Simulation summary

When monoclinic Rb$_2$KTbF$_6$ (space group P2$_1$/c) is calculated with HSE06 hybrid DFT (remark: 4f levels left out), the calculated band gap is 8.59 eV.

We ran r2SCAN meta-GGA on orthorhombic CsAlH$_2$ (space group Cmcm) and found that its calculated band gap is 1.04 eV.

We ran HSE06 hybrid DFT on triclinic RbGdCl$_4$ (space group P-1) and found that its calculated band gap is 5.86 eV.

We ran r²SCAN+rVV10 on rhombohedral SrZrCl$_6$ (space group R-3) and found that its calculated band gap is 4.01 eV.

When hexagonal ScH$_2$I$_3$ (space group P6$_3$/mmc) is calculated with HSE06 hybrid DFT, the calculated band gap is 2.01 eV.

We ran HSE06 hybrid DFT on tetragonal Tl$_2$SeCl$_2$F$_4$ (space group I4/mmm) and found that its calculated band gap is 3.53 eV.

We ran r²SCAN+U+rVV10 on monoclinic CsRbNiI$_4$ (space group P2$_1$/m) and found that its calculated band gap is 1.83 eV.

We ran r²SCAN+rVV10 on monoclinic C$_{16}$H$_{14}$CaO$_8$ (space group C2/c) and found that its calculated band gap is 3.13 eV.

We ran HSE06 hybrid DFT on Cs4LiPu3O12 (space group Fmm2) and found that its calculated band gap is 2.32 eV.

When C34H28Cl4Cu2N2O8 (space group P-1) is calculated with HSE06 hybrid DFT, the calculated band gap is 4.01 eV.

When NaLi2AcAs2 (space group P-3m1) is calculated with r2SCAN meta-GGA, the calculated band gap is 1.13 eV.

We ran HSE06 hybrid DFT on cubic Gd$_3$S$_4$ (space group I-43d) and found that its calculated band gap is 0.00 eV.

We ran HSE06 hybrid DFT on orthorhombic CsLiTiSe$_3$ (space group Cmcm) and found that its calculated band gap is 1.66 eV.

When monoclinic CuInCrTe$_3$ (space group P2$_1$/m) is calculated with HSE06 hybrid DFT, the calculated band gap is 0.00 eV.

We ran HSE06 hybrid DFT on monoclinic Al$_2$Si$_2$O$_5$(OH)$_4$ (space group Cc) and found that its calculated band gap is 7.13 eV.

When orthorhombic K$_2$MgBeAs$_2$ (space group Ibam) is calculated with HSE06 hybrid DFT, the calculated band gap is 2.00 eV.